First-principles data

Compound	Space group	Case	Functional	DOS near E_F (about ±0.4 eV) [states/eV per atom]
Sn2Ru3S2	R-3m	V_Sn^0 (6-fold site), 28-atom simulation cell	PBEsol	1.062